DFT results

Sr5RhAg2 [P-1], Au substituting for Rh, 1 in 4 by vdW-DF3-opt2 (remark: doubtful: it includes the strain energy of another functional's geometry) → substitutional energy -1.19 eV
SrRhSn [P4/nmm], neutral vacant Rh site, vs. pure elements, 24 atoms/cell by DFT-r2SCAN → E_f 1.02 eV
lanthanum dititanate, film, in (110) orientation,, approximately 12 Å thick, indexed in the ordered unit cell, with S on the outermost O sites by HISS → calculated band gap 4.86 eV
thortveitite-type dicalcium diarsenate, substitutional Sn impurity at the As site, substituted fraction x = 1/6 by DFT-r2SCAN (remark: doubtful: two programs disagree under PBEsol) → substitutional energy 2.26 eV